According to HSE06 hybrid DFT, interstitial F in amorphous In-Ga oxide (In:Ga = 3:1) (mean over 3 sites with 1 In + 1 Ga around the defect's anion, Fermi level at the conduction band minimum, against ½F2) (remark: a learned potential made the glass; not checked against measurements) has a formation energy (charge -1) of -2.58 eV. According to r2SCAN+rVV10, Mg-Si co-doped wurtzite AlN with 16.7% Mg and 16.7% Si on the cation sites ((0001)-oriented film at +1% biaxial strain, single Al₃₂Mg₈Si₈N₄₈ special quasirandom structure, monodomain) has a clamped-ion piezoelectric constant e33 of -0.37 C/m², an internal-strain part of the piezoelectric constant e33 of 2.01 C/m² and a clamped-ion elastic constant C33 of 447 GPa. At the rev-vdW-DF2 level, pseudomorphic Ru/Hf(0001) (remark: the same calculation in r2SCAN+rVV10 missed its lab check on wetting) shows an energy per atom to add monolayer 1 from the unstrained bulk metal (negative if it wets) of 0.07 eV, an energy per atom to add monolayer 2 from the unstrained bulk metal of 1.61 eV, an energy per atom to add monolayer 3 from the unstrained bulk metal of 0.66 eV, a change in surface energy from the first monolayer, against the bulk metal of 0.13 J/m², a binding energy per atom of the first monolayer against free atoms (positive if bound) of 7.09 eV and an energy per atom to bury the first monolayer under the substrate's top layer of -0.42 eV. According to scalar-relativistic CCSD(T), an isolated pair of neutral V and Sb atoms (lowest electronic state found, relative to the separate atoms) (remark: not checked against measurements) has an interaction energy (1.3 Å apart) of 48.45 eV, an interaction energy (1.4 Å apart) of 31.69 eV, an interaction energy (1.5 Å apart) of 20.54 eV, an interaction energy (1.6 Å apart) of 13.13 eV, an interaction energy (1.8 Å apart) of 4.559 eV and an interaction energy (2 Å apart) of 0.440 eV.